DFT results

| Crystal | Symmetry | Case | Functional | Remark | Result |
|---|---|---|---|---|---|
| SrV3O8 | #12 | (100) face, film 8.6 angstroms in thickness | HSE | - | E_vac − E_CBM 4.28 eV |
| Y3Co2Ni | #123 | (110) face, film 9.4 angstroms in thickness | r²SCAN | - | workfunction 3.52 eV |
| Ca3InGa | #63 | - | MACE-MPA-0 (machine-learned potential) | - | lowest zone-center optical phonon frequency (negative if imaginary) 27.53 1/cm |
| YNiO3 (yttrium nickelate) | #62 | (001) face, film 7.7 angstroms in thickness | r²SCAN | - | surface energy γ 1.53 J/m2 |
| SiC | P3m1 | Se substituting for C (site 5 of 5), 1 in 20 | r²SCAN | - | ΔE_sub 4.05 eV |
| TaWMo2Co12 | #187 | vanadium substitutional on molybdenum, substitution level 1/6 | r²SCAN | doubtful | density of states N(E) averaged over approximately EF ± 0.4 eV 0.630 states/eV per atom; near-EF spin polarization -10.94 %; net magnetic moment of the simulation cell (spin only) 17.2 Bohr magnetons; maximum local spin moment 1.078 Bohr magnetons |
| In5P4Sb | #44 | (010) face, film 10.6 angstroms in thickness | HSE | - | E_vac − E_CBM 3.88 eV |
| RhPt2B | #59 | (100) face, film 4.2 angstroms in thickness | r2SCAN+SOC | doubtful: it includes the strain energy of another functional's geometry | surface energy γ 2.29 J/m2 |